DFT results

With r²SCAN+rVV10, we obtain for the short-circuited TiN(111)/Pca2_1-HfO$_2$(001)/TiN(111) heterostructure with each electrode terminated by its Ti plane (8 cation planes thick, rock-salt TiN strained to fit the film, abrupt single-domain model, polarization counted from cubic fluorite, with 1/2 F added for each outermost cation at its top interface, polarized away from the top interface, planes counted from the interface that the polarization points away from) (remark: not checked against measurements) an out-of-plane polar shift between the cation and anion sublattices at cation layer 2 of 0.27 Å, an out-of-plane polar shift between the cation and anion sublattices at cation layer 3 of 0.28 Å, an out-of-plane polar shift between the cation and anion sublattices at cation layer 4 of 0.29 Å, an out-of-plane polar shift between the cation and anion sublattices at cation layer 5 of 0.29 Å, an out-of-plane polar shift between the cation and anion sublattices at cation layer 6 of 0.29 Å and an out-of-plane polar shift between the cation and anion sublattices at cation layer 7 of 0.29 Å.
Calculations on a shorted capacitor of polar (Pca21) Hf0.5Zr0.5O2 (001) on Ti-ended TiN(111) and under Pd(111) (8 cation planes thick, ordered alloy, rock-salt TiN and fcc Pd strained to fit the film, abrupt single-domain model, polarization counted from cubic fluorite, polarized away from the top interface, planes counted from the interface that the polarization points away from) with r²SCAN+rVV10 (remark: not checked against measurements; the top electrode is strained by up to 5.4%; the film became distorted at an interface) yield an out-of-plane polar shift between the cation and anion sublattices at cation layer 2 of 0.19 Å, an out-of-plane polar shift between the cation and anion sublattices at cation layer 3 of 0.21 Å, an out-of-plane polar shift between the cation and anion sublattices at cation layer 4 of 0.21 Å, an out-of-plane polar shift between the cation and anion sublattices at cation layer 5 of 0.20 Å, an out-of-plane polar shift between the cation and anion sublattices at cation layer 6 of 0.21 Å and an out-of-plane polar shift between the cation and anion sublattices at cation layer 7 of 0.13 Å.
With r²SCAN+rVV10, we obtain for the short-circuited TaN(111)/Pca2_1-Hf$_{0.5}$Zr$_{0.5}$O$_2$(001)/TaN(111) heterostructure with each electrode terminated by its Ta plane (8 cation planes thick, ordered alloy, rock-salt TaN strained to fit the film, abrupt single-domain model, polarization counted from cubic fluorite, with 1/2 F added for each outermost cation at its top interface, polarized away from the top interface, planes counted from the interface that the polarization points away from) (remark: not checked against measurements; an electrode reconstructed) an out-of-plane polar shift between the cation and anion sublattices at cation layer 2 of 0.28 Å, an out-of-plane polar shift between the cation and anion sublattices at cation layer 3 of 0.30 Å, an out-of-plane polar shift between the cation and anion sublattices at cation layer 4 of 0.31 Å, an out-of-plane polar shift between the cation and anion sublattices at cation layer 5 of 0.31 Å, an out-of-plane polar shift between the cation and anion sublattices at cation layer 6 of 0.31 Å and an out-of-plane polar shift between the cation and anion sublattices at cation layer 7 of 0.31 Å.
With r²SCAN+rVV10, we obtain for a shorted capacitor of polar (Pca21) HfO2 (001) between W(110) electrodes (8 cation planes thick, bcc W strained to fit the film, abrupt single-domain model, polarization counted from cubic fluorite, with 1 O removed for each outermost cation at its top interface, polarized away from the top interface, planes counted from the interface that the polarization points away from) (remark: not checked against measurements) an out-of-plane polar shift between the cation and anion sublattices at cation layer 2 of 0.30 Å, an out-of-plane polar shift between the cation and anion sublattices at cation layer 3 of 0.31 Å, an out-of-plane polar shift between the cation and anion sublattices at cation layer 4 of 0.31 Å, an out-of-plane polar shift between the cation and anion sublattices at cation layer 5 of 0.31 Å, an out-of-plane polar shift between the cation and anion sublattices at cation layer 6 of 0.32 Å and an out-of-plane polar shift between the cation and anion sublattices at cation layer 7 of 0.32 Å.
Calculations on the short-circuited TiC(111)/Pca2_1-Hf$_{0.5}$Zr$_{0.5}$O$_2$(001)/TiC(111) heterostructure with each electrode terminated by its Ti plane (8 cation planes thick, ordered alloy, rock-salt TiC strained to fit the film, abrupt single-domain model, polarization counted from cubic fluorite, polarized from bottom to top, with one O moved from the film's outermost layer into the electrode at the bottom interface, one per 79 Å², neutral cell, planes counted from the interface that the polarization points away from) with r²SCAN+rVV10 (remark: not checked against measurements; an electrode reconstructed; the defect may be spread over several sites; the film became distorted at an interface) yield an out-of-plane polar shift between the cation and anion sublattices at cation layer 2 of 0.23 Å, an out-of-plane polar shift between the cation and anion sublattices at cation layer 3 of 0.25 Å, an out-of-plane polar shift between the cation and anion sublattices at cation layer 4 of 0.25 Å, an out-of-plane polar shift between the cation and anion sublattices at cation layer 5 of 0.25 Å, an out-of-plane polar shift between the cation and anion sublattices at cation layer 6 of 0.25 Å and an out-of-plane polar shift between the cation and anion sublattices at cation layer 7 of 0.16 Å.